hydroxylated (-111) surface of monoclinic HfO2 with 2.3 terminal OH/nm² and 2.3 bridging OH/nm², band of the Mo-O stretch of O bonded to Hf and Mo (one mode per cell) at the reacting site after the step O-MoO2Cl* + H2O → O-MoO2(OH)* + HCl (earlier: MoO2Cl2 binds at O-H and loses Cl as HCl), cell area 1.3 nm²; rev-vdW-DF2 (remark: the product may have lower forms); mean length of the stretching bonds: 1.792 Å
α-cristobalite SiO2(101) with 4.9 single silanols per nm², band of the O-H stretch of OH bonded to Si (one mode per cell) at the reacting site after the step O-H* + SiMe3(OMe) → O-SiMe2(OMe)* + CH4, 1.6 nm² cell; r2SCAN+rVV10 (remark: the product may have lower forms); mean length of the stretching bonds: 0.963 Å; Cartesian force constant between the bond's two atoms (along the bond): 49.4 eV/Å²